Simulation summary

Within optB88-vdW on rev-vdW-DF2 geometries, an ordered monolayer of the amine C10H6F17N (R-NH2 → RNH2*, R = 1H,1H,2H,2H-perfluorodecyl) on bare Cu₂O(111) surface (molecular coverage 1.61 nm⁻², 1 per periodic cell) (remark: not checked against measurements; a non-stoichiometric surface may be more stable; includes a rearrangement of the surface; the reference surface relaxed to a lower form) is found to have an energy change per molecule on reaction of the gas with the uncoated surface (negative if energy is released) of -2.88 eV.

Within r²SCAN+rVV10, a surface Si atom (bonded to 4 N; 3.6 Å below the adsorbate-free surface's top heavy atom) beside intact adsorbed Sn(NMe2)4 on amorphous Si3N4 with 4.3 NH2 and 4.3 NH per nm² (coverage 0.86 per nm²) (remark: one small patch, and a learned potential made the glass; the surface is metastable, as it has a lower form; partly dissociated, with a bond stretched by over 18%; a bond of the surface opens) is found to have a Si-N bond length (min) of 1.73 angstrom and a maximum Si–N bond length of 1.78 angstrom.

Within TASK, missing O atom with N added, near the boundary of amorphous SiO₂ on amorphous InGaZnO₄ (2.2 Å from interface 1 on the amorphous InGaZnO₄ side) (remark: one site in one model; the glass itself may hold the carrier; a nearby site is lower; a lower state of another sort isn't counted; includes a wider rearrangement of the stack; an unsure charge correction; the same calculation in HSE06 missed its lab check) is found to have an Et − Ev (+4/+2), a-InGaZnO₄ of 0.42 eV.

The band of the antisymmetric C-H stretch of CH3 bonded to C (2 modes per cell) at the reacting site after the step O-H* + Si(nPr)Cl3 → O-Si(nPr)Cl2* + HCl on amorphous SiO₂ slab bearing 4.1 OH per square nanometer of surface (cell area 1.5 nm²) was studied in PBEsol (remark: not checked against measurements; one small patch, and a learned potential made the glass; the product may have lower forms; rough, from few k-points), where its total in-plane IR intensity per cell (both components added) equals 28 km/mol.

Within r²SCAN-D4//ωB97X-D3(BJ), the gas-phase dissociative electron attachment e⁻ + TaCl4Br → TaCl4 + Br⁻ (remark: not checked against measurements) is found to have a thermodynamic threshold energy at 0 K of -0.22 eV.

the unimolecular decomposition TiBr₃⁻ → Br⁻ + TiBr₂ in vacuum was studied in ωB97M-V//ωB97X-D3(BJ) (remark: not checked against measurements), where its D(0 K) equals 2.76 eV.

Within r²SCAN-D4//ωB97X-D3(BJ), the process SiOI₂(g) + e⁻ → SiOI(g) + I⁺(g) + 2e⁻ (remark: not checked against measurements) is found to have a thermodynamic threshold energy at 0 K of 13.03 eV.

H_Se in free-standing monolayer 1T-SnSe₂ was studied in HSE06 (remark: a carrier spreads over the cell; such sites, shapes and spins missed their lab check), where its net magnetic moment from spin at q = 0 equals 1 μB, its dNN(H–Sn), q = 0 equals 1.76 angstrom and its Bader net charge on hydrogen in charge state 0 equals -0.38 e.

Within r²SCAN on r²SCAN+rVV10 geometries, the reaction Si-O + H2 → Si-H + H-O of one molecule with one Si-O bond in amorphous organosilicate dielectric (SiCOH) with a CH₂ bridge fraction of 0.25 (model composition Si₃₂C₁₆O₄₈H₃₂) (one site picked for a low-lying TS, d(Si–O) = 1.63 Å, ∠Si–O–Si = 138°, attacked Si bound to 3 O + 1 C, leaving O to 2 Si) (remark: not checked against measurements; the glass is a bond-switching model) is found to have an energy of the pre-reaction complex relative to the gas-phase molecule and the bare glass of -0.04 eV.

a (301) twin in NiSi (MnP prototype) was studied in r²SCAN (remark: not checked against measurements), where its work of separation of the interface equals 4.03 J m-2.

Within PBEsol on rescaled r²SCAN geometries, a free-standing 2.26 nm thick (110) film of CuAl2 (I4/mcm) (21 atomic layers, both faces Al-terminated and cut 1.35 Å above the next Al layer) is found to have a Fermi-level DOS per atom of 0.392 states/(eV atom).

Within ωB97M-V/SMD//B3LYP-D4 with 12 explicit outer waters, aqueous [Ga(C3H7NO2)(OH)(H2O)4]²⁺ (octahedral, singlet, ligand bound by 1 carboxyl O, protonated at amine N; ligand, in any protonation state: β-alaninate) is found to have an intrinsic atomic orbital charge summed over the explicit outer waters of 0.51 e.